DFT results

* Li2ZnF4 [Imma]: HSEsol computed E$_{gap}$ 7.46 eV
* Sc2InO [Cmcm]: DFT (r2SCAN) mean atomic volume 17.5 A^3/atom